Simulation summary

Compound; Symmetry; Method; Result
SbO(AsO4); C2/c, #15; r²SCAN+rVV10; "hole mass in the heaviest direction 8.95 mₑ; holes' distance to the next band at their edge 0.29 eV; electrons' least distance to the next band, among the states near their edge 2.36 eV; holes' least distance to the next band, among the states near their edge 0.11 eV; distance from the electrons' edge to the other spin's 0.00 eV; distance from the holes' edge to the other spin's 0.00 eV"
LiInGeO4; Pnma; r²SCAN+rVV10; "hole mass in the heaviest direction 31.71 mₑ; holes' distance to the next band at their edge 0.06 eV; electrons' least distance to the next band, among the states near their edge 1.73 eV; holes' least distance to the next band, among the states near their edge 0.00 eV; distance from the electrons' edge to the other spin's 0.00 eV; distance from the holes' edge to the other spin's 0.00 eV"
LiBiMgCl6; P312, #149; r²SCAN+rVV10; "hole mass in the heaviest direction 2.51 mₑ; holes' distance to the next band at their edge 0.64 eV; electrons' least distance to the next band, among the states near their edge 0.38 eV; holes' least distance to the next band, among the states near their edge 0.54 eV"
Hg2CdF6; I4/mmm, #139; r²SCAN+rVV10; "hole mass in the heaviest direction 10.31 mₑ; holes' distance to the next band at their edge 0.00 eV; electrons' least distance to the next band, among the states near their edge 2.68 eV; holes' least distance to the next band, among the states near their edge 0.00 eV"
TlAlF6; R-3, #148; r2SCAN; "hole mass in the heaviest direction 4.00 mₑ; holes' distance to the next band at their edge 0.11 eV; electrons' least distance to the next band, among the states near their edge 5.00 eV; holes' least distance to the next band, among the states near their edge 0.03 eV"